Simulation summary

polar orthorhombic (Pca21) HfO2 with Ta on 3.12% of the cation sites and N on 1.56% of the anion sites, stress-free, one quasi-random Hf31TaO63N cell
functional: PBEsol
remark: not checked against measurements
Hill average of the bulk modulus, KH: 222 GPa
shear modulus G (VRH): 114 GPa

Dy-doped polar orthorhombic HfO₂ (Pca2₁) with Dy on 6.25% of cation sites and charge-compensating vacancies on 1.56% of O sites, fully relaxed, single Hf₃₀Dy₂O₆₃ SQS
functional: PBEsol
remark: not checked against measurements
Hill average of the bulk modulus, KH: 212 GPa
shear modulus G (VRH): 103 GPa

Gd-doped polar orthorhombic ZrO₂ (Pca2₁) with Gd on 6.25% of cation sites and charge-compensating vacancies on 1.56% of O sites, fully relaxed, single Zr₃₀Gd₂O₆₃ SQS
functional: PBEsol
remark: not checked against measurements
Hill average of the bulk modulus, KH: 207 GPa
shear modulus G (VRH): 93 GPa

monoclinic (P21/c) HfO2 with Al on 12.5% of the cation sites and compensating vacancies on 3.12% of the O sites, with the dopants filling adjacent cation planes in turn, normal to the polar phase's a axis, relaxed lattice, Hf₂₈Al₄O₆₂ simulation cell
functional: r2SCAN+rVV10
remark: not checked against measurements
Hill average of the bulk modulus, KH: 169 GPa
shear modulus G (VRH): 80 GPa

polar orthorhombic (Pca21) HfO₂ with Ce on 25% of the cation sites, fully relaxed, single Hf₂₄Ce₈O₆₄ SQS
functional: HSE06
remark: not checked against measurements
Hill average of the bulk modulus, KH: 209 GPa
shear modulus G (VRH): 96 GPa

polar orthorhombic (Pca21) ZrO2 with Y on 6.25% of the cation sites and compensating vacancies on 1.56% of the O sites, with the dopants filling adjacent cation planes in turn, normal to the polar phase's b axis, stress-free, Zr30Y2O63 cell
functional: r²SCAN
remark: not checked against measurements
Hill average of the bulk modulus, KH: 198 GPa
shear modulus G (VRH): 97 GPa

polar orthorhombic (Pca21) ZrO2 with Y on 6.25% of the cation sites, Ge on 3.12% of the cation sites and compensating vacancies on 1.56% of the O sites, stress-free, one quasi-random Zr29Y2GeO63 cell
functional: LDA
remark: not checked against measurements
Hill average of the bulk modulus, KH: 209 GPa
shear modulus G (VRH): 90 GPa

O-deficient, Sr-doped monoclinic ZrO₂ (P21/c), 3.12% of cation sites holding Sr and 1.56% of O sites empty for charge neutrality, fully relaxed, single Zr₃₁SrO₆₃ SQS
functional: r2SCAN+rVV10
remark: not checked against measurements
Hill average of the bulk modulus, KH: 164 GPa
shear modulus G (VRH): 88 GPa

cation–anion codoped Pca2₁ Hf₀.₅Zr₀.₅O₂ (Ga on 6.25% of cation sites, F on 3.12% of anion sites), fully relaxed, single Hf₁₅Zr₁₅Ga₂O₆₂F₂ SQS
functional: PBEsol
remark: not checked against measurements
Hill average of the bulk modulus, KH: 197 GPa
shear modulus G (VRH): 97 GPa